First-principles data

1. La2Sc2Bi2P [I4/mmm, #139], neutral phosphorus-on-bismuth antisite defect, 35-atom supercell, referenced to the pure elements: optPBE-vdW (remark: doubtful: it includes the strain energy of another functional's geometry) E_f -0.1 eV
2. Au3Ag4Sn2 [C2/m, #12], neutral tin-on-silver antisite defect (next to 4 Ag, 4 Au and 4 Sn), 36-atom supercell, referenced to the pure elements: PET-OMAD-S (machine-learned potential) E_f 0.2 eV
3. Cu14ZnIn [P4/mmm, #123], neutral interstitial hydrogen, 32-atom supercell, referenced to the pure elements: LDA (remark: doubtful: it includes the strain energy of another functional's geometry) E_f -0.2 eV
4. SrSi2 [R-3m, #166], neutral vacant silicon site (site 1 of 2), supercell size: 24 atoms, chemical potential limit: Si-rich: PET-MAD-S 1.6 (machine-learned potential) E_f 2.5 eV
5. Sr2CaCu2 [P4/mbm, #127], neutral interstitial boron, 30-atom supercell, referenced to the pure elements: MACE-MPA-0 (machine-learned potential) E_f 0.8 eV
6. Ca4SnP [P4/mmm], neutral P vacancy, 24-atom cell, from the pure elements: r²SCAN E_f 4.4 eV
7. Ga5AlAs2Sb4 [Pm, #6], neutral vacant gallium site (site 1 of 5), 24-atom supercell, referenced to the pure elements: LDA (remark: doubtful: it includes the strain energy of another functional's geometry) E_f 2.3 eV
8. Ba3Mg2In7 [C2/m, #12], neutral vacant indium site (6-fold site), 36-atom supercell, referenced to the pure elements: r²SCAN E_f 1.2 eV
9. RbTlC2O6 [R-3, #148], neutral interstitial helium, 40-atom supercell, referenced to the pure elements: r²SCAN E_f 0.1 eV
10. Ta6VFe [I4/mmm, #139], neutral tantalum-on-iron antisite defect, 32-atom supercell, referenced to the pure elements: HSE06 (remark: doubtful: it includes the strain energy of another functional's geometry) E_f -0.2 eV
11. Ti2Al5 [P-1, #2], neutral aluminum-on-titanium antisite defect, supercell size: 28 atoms, chemical potential limit: Al-rich: PBEsol E_f -0.5 eV
12. ZrTiGe4O12 [C2, #5], neutral vacant germanium site (site 1 of 2), 36-atom supercell, referenced to the pure elements: PBEsol E_f 9.4 eV
13. Ti3Ta2NbRu6 [I4/mmm, #139], neutral niobium-on-tantalum antisite defect, 24-atom supercell, referenced to the pure elements: PBEsol E_f 0.3 eV
14. Zr2PtGa2 [P4/mbm, #127], neutral interstitial hydrogen, 30-atom supercell, referenced to the pure elements: MS1 (remark: doubtful: it includes the strain energy of another functional's geometry) E_f -0.3 eV
15. CaGaAlS4 [Cmcm, #63], neutral vacant aluminum site, 56-atom supercell, referenced to the pure elements: r²SCAN E_f 7.0 eV
16. Pb7STe6 [P-1, #2], neutral vacant lead site (site 2 of 4), 28-atom supercell, referenced to the pure elements: PBEsol E_f 2.0 eV
17. Ti5Ru6Sb [Immm], neutral Ti vacancy (site 3 of 3), 24-atom cell, from the pure elements: MACE-MPA-0 (machine-learned potential) E_f 3.2 eV
18. Hf5ZrN6 [R32, #155], neutral nitrogen interstitial, 48-atom supercell, referenced to the pure elements: HSE06 (remark: doubtful: it includes the strain energy of another functional's geometry) E_f 3.0 eV
19. InAlSb2 [Pm, #6], neutral vacant aluminum site (site 1 of 3), 48-atom supercell, referenced to the pure elements: PBEsol (remark: doubtful) E_f 2.2 eV
20. CrMnNi6 [P4/mmm, #123], neutral vacant nickel site (next to 4 Cr and 8 Ni), 32-atom supercell, referenced to the pure elements: PBEsol E_f 2.0 eV
21. RuPt4Pd [P4/mmm], neutral Pd-on-Ru antisite, 54-atom cell, from the pure elements: PET-OMAD-S (machine-learned potential) E_f 0.0 eV
22. In3Ga3Se8 [R-3m, #166], neutral vacant gallium site (6-fold site), 28-atom supercell, referenced to the pure elements: PBEsol E_f 0.1 eV
23. CaIn6Ga [P4/mmm, #123], neutral vacant indium site (site 2 of 2), 32-atom supercell, referenced to the pure elements: r²SCAN E_f 0.6 eV
24. MgSc2ZrO [P4/mmm, #123], neutral vacant zirconium site, 40-atom supercell, referenced to the pure elements: r²SCAN E_f 1.3 eV